Calculated properties

InGa₂AlP₄ [I4̄2m] by rVV10 => volume per atom 22.4 Å3/atom
Cs₂OsO₂F₄ [C2/m] by DFT-PBEsol => volume per atom 18.6 Å3/atom
Ca₂C₄N₄SeS₃ [P1] by DFT-r2SCAN => volume per atom 17.7 Å3/atom
aluminum niobate (AlNbO₄) [Cmmm] by MACE-MPA-0+D3(BJ) (machine-learned potential) => volume per atom 10.5 Å3/atom